Computed values

We ran DFT-LDA on Mg2ZnHgSe4 (Cm) (remark: doubtful: it includes the strain energy of another functional's geometry) and found that its energy of mixing from MgHgSe2 and MgZnSe2 in the Cm structure is 5.499 meV/atom.